| Crystal | Space group | Case | Method | Remark | Formation energy with Fermi level in mid gap [eV] | Most stable charge with Fermi level in mid gap [e] |
|---|---|---|---|---|---|---|
| Pb2ZrTiO6 | R3m | beryllium at the titanium position (Be_{Ti}), atoms exchanged with reservoirs of the pure elements | r2SCAN with HSE06 band edges | not checked against measurements | 4.03 | -2 |
| Aurivillius-phase SrBi2Ta2O9 | Cmc21 | sodium at the bismuth position (Na_{Bi}), atoms exchanged with reservoirs of the pure elements | r2SCAN with HSE06 band edges | not checked against measurements | 0.34 | -2 |